DFT results

Formula  Symmetry  Case  Theory  Remark  Vibrational energy ħω of F in the fixed host (lowest of three modes) [meV]  Vibrational energy ħω of F in the fixed host (middle of three modes) [meV]  Vibrational energy ħω of F in the fixed host (highest of three modes) [meV]
TiTaN2  I41/amd, tetragonal  bound F–vacancy pair, with the vacancy on the N site,, F next to 3 Ta and 3 Ti and 12 N  DFT (r2SCAN)  the real crystal is probably full of vacancies, unlike this ideal one  25  26  27